Computed values

Compound; Symmetry; Case; Functional; Result
ordered Sn0.5Si0.5O2; C222_1; biaxial ε∥ = -1%, (001) plane; HSE06@PBE; calculated band gap 4.84 eV
Cu2Mn2AsPb; P4mm; -; DFT (r2SCAN); "density of states within about 0.2 eV of the Fermi level 0.295 states/eV per atom; spin polarisation near the Fermi level -9.78 %; largest spin moment on one atom 4.080 μB"